interstitial N at the coincidence interface of tetragonal WSi2(110) with Ti-terminated TiN(111), one solute atom per 0.71 nm², matched at 4:9 surface cells, rotated by 0.2°, TiN strained by 1.2% and 0.4% / GGA-PBEsol (remark: not checked against measurements; an idealized interface, with no sites tried inside the TiN) / most negative segregation energy from an interstitial site in bulk WSi2 (negative if segregation is favoured): -3.62 eV